DFT results

Compound  System  Method  Remark  ΔE_ads (negative means binding) [eV]
HfBr₄ on θ = 0.5 ML O (threefold hollows, 2×1) on Mo(110)  molecular adsorption, coverage 0.89 nm⁻²  vdW-DF2  not checked against measurements; partly dissociated, with a bond stretched by over 18%  -1.73